First-principles data

tetragonal AuGeAs2 [I-42d, #122], neutral Ge vacancy (V_Ge), supercell size: 32 atoms | r2SCAN | D(E) averaged from about 0.4 eV below to about 0.4 eV above EF 0.473 states/eV per atom
orthorhombic Si4C3Ge [Pmm2, #25] | r2SCAN+rVV10 | D(E) averaged from about 0.4 eV below to about 0.4 eV above EF 0.095 states/eV per atom
monoclinic manganese disulfide [Pm, #6], neutral S vacancy (V_S) (site 2 of 4), supercell size: 24 atoms | rVV10 | D(E) averaged from about 0.4 eV below to about 0.4 eV above EF 0.296 states/eV per atom | spin polarization near EF -2.16 %
monoclinic RuZrSi [Cc, #9], neutral Si vacancy (V_Si) (next to 3 Ru and 6 Zr), supercell size: 36 atoms | r2SCAN+SOC | D(E) averaged from about 0.4 eV below to about 0.4 eV above EF 0.469 states/eV per atom